Computed values

Formula, Space group, Case, Theory, Result
RhWV2, P4/mmm, -, vdW-DF-cx, lowest ω_opt(Γ) (< 0 if imaginary) 134.7 cm-1
MoLiCs2F6, Fm-3m, -, r²SCAN, lowest ω_opt(Γ) (< 0 if imaginary) 30.41 cm-1
SnMg2GeO6, C2/m, -, rigid-ion Morse (force field), lowest ω_opt(Γ) (< 0 if imaginary) 86.35 cm-1
Zn4SSe2Te, Pmm2, sheared by +2.4% between the [100] and [010] axes, HSE, lowest ω_opt(Γ) (< 0 if imaginary) 53.25 cm-1
ZnPd6Hf, P4/mmm, +0.75% equibiaxial strain in (001), r²SCAN, lowest ω_opt(Γ) (< 0 if imaginary) 99.25 cm-1
Ta3Si4, I4/mmm, -, GGA-PBEsol, lowest ω_opt(Γ) (< 0 if imaginary) 106.9 cm-1; phonon resistivity ρph perpendicular to c at T = 300 K 11.01 μΩ cm; c-axis electron-phonon resistivity at 300 K 57.23 μΩ cm; EPC constant λ 0.354; electron mean free path at 300 K 8.116 nm
L12 Pt3Cr, -, -1.5% equibiaxial strain in (001), BEEF-vdW, lowest ω_opt(Γ) (< 0 if imaginary) 109.6 cm-1
Heusler FeCo2Ge, Fm-3m, "+1.6% uniaxial strain along [111], other dimensions held", HSE, lowest ω_opt(Γ) (< 0 if imaginary) 188.6 cm-1
VAg3Se4, P-43m, -, PET-OMat-S (machine-learned potential), lowest ω_opt(Γ) (< 0 if imaginary) 35.23 cm-1; average κL at 300 K 1.270 W/m·K; orientation-averaged phonon thermal conductivity at 300 K for isotopically pure material 1.273 W/m·K
Ba2Au4ZnGaIn2, C222, -1% biaxial strain in the (001) plane, GGA-PBEsol, lowest ω_opt(Γ) (< 0 if imaginary) 20.26 cm-1
La3AsS2, Immm, -, HSEsol, lowest ω_opt(Γ) (< 0 if imaginary) 94.13 cm-1
Mg4P6N12S, I-43m, -, r²SCAN, lowest ω_opt(Γ) (< 0 if imaginary) 173.1 cm-1
Sc2ZnSeTe3, P1, -, r²SCAN, lowest ω_opt(Γ) (< 0 if imaginary) 45.42 cm-1; direction-averaged optical dielectric constant 6.687; n∞ (orientational average) 2.586
CuAl2-type CuIn2, -, -, GGA-PBEsol, lowest ω_opt(Γ) (< 0 if imaginary) 72.74 cm-1
ordered Hf0.5Zr1.5Pd, P4mm, at 2 GPa, r²SCAN, lowest ω_opt(Γ) (< 0 if imaginary) 69.62 cm-1
Pt2ZrSe6, P-3m1, -, rVV10, lowest ω_opt(Γ) (< 0 if imaginary) 25.58 cm-1
Zn5SSe2Te2, R3m, -, r²SCAN, "lowest ω_opt(Γ) (< 0 if imaginary) 33.32 cm-1; average κL at 300 K 8.852 W/m·K; κL (⊥ c, 300 K) 9.953 W/m·K; orientation-averaged phonon thermal conductivity at 300 K for isotopically pure material 9.178 W/m·K"
ordered InSe0.75S0.25, R3m, -, LDA, lowest ω_opt(Γ) (< 0 if imaginary) 19.94 cm-1
chalcopyrite lithium indium ditelluride, I-42d, +2.4% equibiaxial strain in (110), GGA-PBEsol, lowest ω_opt(Γ) (< 0 if imaginary) 40.26 cm-1; direction-averaged optical dielectric constant 7.369; n∞ (orientational average) 2.715
PbAuAsO4, P-1, -, r²SCAN, lowest ω_opt(Γ) (< 0 if imaginary) 42.33 cm-1; direction-averaged optical dielectric constant 4.500; n∞ (orientational average) 2.121
AgGaCl3Br, P1, -, HSE, lowest ω_opt(Γ) (< 0 if imaginary) 24.34 cm-1
InCsS2, I-4m2, -, r²SCAN, lowest ω_opt(Γ) (< 0 if imaginary) 59.24 cm-1
Ag2Mn, P4/nmm, using the TiAg2 cell parameters, SevenNet-l3i5 (machine-learned potential), lowest ω_opt(Γ) (< 0 if imaginary) 55.67 cm-1
Mo2Ti2S5Se3, P3m1, sheared by +1.12% between the [11-20] and [1-100] axes, r2SCAN+D3(BJ), lowest ω_opt(Γ) (< 0 if imaginary) 16.73 cm-1